Ta diffusion along the coincidence interface of Ru(0001) with Si-terminated 3C-SiC(111), domain-matched at 4:3 surface unit cells, 30° twist, SiC carrying strains of 1.4% and 1.4% by r2SCAN (remark: this method missed its lab check; an idealized interface) → energy of substitutional Ta relative to the lowest-energy Ta configuration there 0.00 eV, ΔE(Ta_Ru–V_Ru) vs. the lowest-energy Ta configuration there 2.03 eV
tantalum diffusion along the CSL heterointerface of Mo(110) and Ti-terminated TiN(111), domain-matched at 14:13 surface unit cells, 0.8° twist, TiN carrying strains of 0.2% and -2.7% by RPBE (remark: the same calculation in r2SCAN missed its lab check; an idealized interface) → energy of substitutional Ta relative to the lowest-energy Ta configuration there 0.00 eV, ΔE(Ta_Mo–V_Mo) vs. the lowest-energy Ta configuration there 2.58 eV
Ta diffusion in the fcc Rh matrix, away from grain boundaries by RPBE (remark: the same calculation in r2SCAN missed its lab check) → energy of substitutional Ta relative to the lowest-energy Ta configuration there 0.00 eV, ΔE(Ta_Rh–V_Rh) vs. the lowest-energy Ta configuration there 1.59 eV
in-plane diffusion of Ta in the Σ3 (111)/[1-10] symmetric tilt GB of BCC Mo by r2SCAN (remark: this method missed its lab check) → energy of substitutional Ta relative to the lowest-energy Ta configuration there 0.00 eV, ΔE(Ta_Mo–V_Mo) vs. the lowest-energy Ta configuration there 0.90 eV, relative energy of the Ta interstitial or interstitialcy, referenced to the most stable Ta state there 0.92 eV
diffusive transport of tantalum in the bulk of iridium by RPBE (remark: the same calculation in r2SCAN missed its lab check) → energy of substitutional Ta relative to the lowest-energy Ta configuration there 0.00 eV, ΔE(Ta_Ir–V_Ir) vs. the lowest-energy Ta configuration there 1.46 eV